Formula & Space group & Theory & Remark & Energy of mixing from PbAs2O6 and PbSb2O6 in the P-31m structure [meV/atom] \\
\hline
Pb2Sb3AsO12 & P312 & SevenNet-l3i5 (machine-learned potential) & doubtful: the cell and its end members may not have kept one structure & 13.31 \\